1. CoN in F-43m: TM density of states within about 0.2 eV of the Fermi level 0.746 states/eV per atom, mean Fermi velocity 4.801 10⁵ m/s
2. ScSi₂ (scandium disilicide) in Cmcm: hybrid DFT (HSE06) density of states within about 0.2 eV of the Fermi level 0.297 states/eV per atom
3. InY₂N in P6₃/mmc: HSE03 density of states within about 0.2 eV of the Fermi level 0.476 states/eV per atom
4. CrB-type nickel monoboride: TM density of states within about 0.2 eV of the Fermi level 0.281 states/eV per atom, mean Fermi velocity 4.655 10⁵ m/s
5. Pd₆TaSb in P4/mmm: optB88-vdW density of states within about 0.2 eV of the Fermi level 0.530 states/eV per atom
6. Ga₃Mo in Pm3̄m: AM05 density of states within about 0.2 eV of the Fermi level 0.806 states/eV per atom, mean Fermi velocity 4.064 10⁵ m/s, spin polarisation near the Fermi level 4.85 %, largest spin moment on one atom 0.768 μB
7. TlAu₂Y in Fm3̄m: mBEEF density of states within about 0.2 eV of the Fermi level 0.406 states/eV per atom, mean Fermi velocity 9.125 10⁵ m/s
8. Al₅N₄Sb in R3m: DFT (PBEsol) density of states within about 0.2 eV of the Fermi level 0.097 states/eV per atom
9. SnCuAsSe in R3m, with the lattice vectors of CuGeAsSe: DFT (r2SCAN) density of states within about 0.2 eV of the Fermi level 0.047 states/eV per atom
10. Au₂TiMg in P6₃/mmc, with the lattice vectors of MgScAu₂: v2-sregTM density of states within about 0.2 eV of the Fermi level 0.742 states/eV per atom
11. CaAuZn2Pb in I4mm: DFT (r2SCAN) density of states within about 0.2 eV of the Fermi level 0.424 states/eV per atom
12. TiYN₂ in R3̄m: HSE03 density of states within about 0.2 eV of the Fermi level 0.264 states/eV per atom, mean Fermi velocity 6.956 10⁵ m/s
13. V2In in I4/mmm, +3% uniaxial strain along [001], other dimensions held: r2SCAN+rVV10 density of states within about 0.2 eV of the Fermi level 0.636 states/eV per atom, mean Fermi velocity 3.851 10⁵ m/s, Drude plasma energy (mean over directions) 4.174 eV, Drude plasma energy (in the basal plane) 4.909 eV, Drude plasma energy (along c) 2.019 eV, resistivity times mean free path, ρλ (mean over directions) 12.48 10⁻¹⁶ Ω m²
14. MnAg2AuS4 in I-42m, +0.5% biaxial strain in the (001) plane: hybrid DFT (HSE06) density of states within about 0.2 eV of the Fermi level 0.330 states/eV per atom, spin polarisation near the Fermi level 77.35 %, largest spin moment on one atom 3.831 μB
15. GeMoCSn in P4̄m2: DFT (PBEsol) density of states within about 0.2 eV of the Fermi level 0.497 states/eV per atom
16. CuRu₂Mo in P4/mmm: mBEEF density of states within about 0.2 eV of the Fermi level 0.554 states/eV per atom, mean Fermi velocity 3.852 10⁵ m/s